{"formula": "gaseous OsCp", "case": "name: (cyclopentadienyl)osmium", "xc": "ωB97M-V//ωB97X-D3(BJ)", "remark": "not checked against measurements; a structure keeps a stray imaginary mode; a ground state's spin is unsure", "AEA [eV]": 0.73}
{"formula": "transfer of the cyclo-C(CHCH3)CHCHCHCH ligand from the Ir adatom of Ir(cyclo-C(CHCH3)CHCHCHCH)* to the Ir(211) surface", "xc": "optB88-vdW//rev-vdW-DF2", "remark": "this method puts whole depositions too far uphill", "surface reaction energy ΔE, each adsorbate in its own cell [eV]": 0.36}
{"formula": "amorphous Al2O3 surface with 7.2 F atoms per nm²", "case": "HfCl4 adsorbed, cell footprint 1.11 nm²", "xc": "rev-vdW-DF2//r²SCAN+rVV10", "remark": "not checked against measurements; includes a rearrangement of the surface; one patch of a glass that a learned potential made; the slab has a lower form", "E_ads of the molecule (negative = bound) [eV]": -1.13}
{"formula": "3C-SiC", "case": "Ru substituting for Si (RuSi)", "xc": "DD-RSH-CAM", "remark": "a charge may not be stable", "most positive stable charge [e]": 2}
{"formula": "gaseous SiMe2(NMe2)", "case": "name: (dimethylamido)dimethylsilicon", "xc": "binary-encounter-Bethe (BEB) theory on Hartree-Fock orbitals with an ωB97M-V threshold", "remark": "not checked against measurements", "Maxwell-averaged electron ionisation rate coefficient ⟨σv⟩ at Te = 2 eV [m³/s]": 1.1e-15, "Maxwell-averaged electron ionisation rate coefficient ⟨σv⟩ at Te = 3 eV [m³/s]": 5.3e-15, "Maxwell-averaged electron ionisation rate coefficient ⟨σv⟩ at Te = 5 eV [m³/s]": 2.6e-14, "Maxwell-averaged electron ionisation rate coefficient ⟨σv⟩ at Te = 10 eV [m³/s]": 1.2e-13}
{"formula": "gaseous MoCl2Br⁺", "case": "triplet, cation of: bromodichloromolybdenum", "xc": "ωB97X-D3(BJ)", "Mo–Cl distance (center to ligand) [angstrom]": 2.151, "Mo–Br interatomic distance [angstrom]": 2.303, "bond angle ∠(Br–Mo–Cl) [degrees]": 115, "Cl–Mo–Cl interatomic angle [degrees]": 131}
{"formula": "SiClI3 adsorbed on Si-terminated MnP-type RhSi(011) (axes b < a < c)", "xc": "rev-vdW-DF2", "remark": "some starts fell apart, so it may be short-lived", "d_min(I–Rh), adsorbate I to surface Rh [angstrom]": 2.92, "d_Cl–Si of the adsorbed species [angstrom]": 2.07, "longest Si–I bond in the adsorbed species [angstrom]": 2.53}
{"formula": "freestanding HfO2 membrane with (110) faces and 8 cation layers, derived from the polar oIII polymorph (Pca2_1)", "case": "bulk P along [001], H2O surface density of 4 per 36 Å² on each of the two faces", "xc": "one-shot HSE06 on r²SCAN+rVV10 orbitals and geometries", "remark": "not checked against measurements; some molecules are loosely bound and turn easily; sensitive to the arrangement of H; the k-mesh can miss a band edge", "bulk-referenced electron affinity (average of the two surfaces) [eV]": 1.24}
{"formula": "A-type La2O3", "case": "La vacancy complexed with F substituting for O (VLa–FO), ground-state configuration in each charge state", "xc": "HSE06 hybrid DFT", "remark": "not checked against measurements", "slope of defect formation energy vs. (001) biaxial tensile strain, charge state -4, Fermi level at VBM [meV/%]": -234, "strain sensitivity of the defect formation energy under [100] uniaxial tensile stress, signed minimum over orientations (q = -4, Fermi level at VBM) [meV/%]": -46, "formation energy change per unit tensile strain under [100] uniaxial stress, highest value over orientations, q = -4, EF at the valence band maximum [meV/%]": -34}
{"formula": "Langmuir–Hinshelwood step cyclo[CH(O)CHCHCHCH](a) + O(a) → cyclo[CCH(O)CHCHCH](a) + OH(a) over Ru(10-15)", "xc": "optB88-vdW//rev-vdW-DF2", "remark": "the same calculation in rev-vdW-DF2 missed its lab check", "activation energy relative to the separately adsorbed reactants [eV]": 1.73}
{"formula": "initially clean Si(100)-p(2×2) with buckled dimers after adsorption of 3.4 HBr molecules per nm²", "case": "removal of one surface atom as SiBr(g), simulation cell with a 1.18 nm² cross-section parallel to the surface", "xc": "HSE06//r²SCAN+rVV10", "remark": "not checked against measurements; an upper bound", "removal energy at the easiest site found, with any ligands taken from the surface [eV]": 6.17}
{"formula": "amorphous silicon nitride with excess silicon and 13 at.% incorporated H (SiN:H, simulated as Si52N56H16)", "case": "reaction Si-H + HF → Si-F + H2 of one molecule with one Si-H bond, one representative 1.48 Å bond, attacked Si coordinated by 1 H and 3 N, leaving H by 1 Si", "xc": "rev-vdW-DF2 on r²SCAN+rVV10 geometries", "remark": "not checked against measurements; the glass is a bond-switching model", "initial-state energy (molecule next to the bond) referenced to the free gas and the bare glass [eV]": -0.41}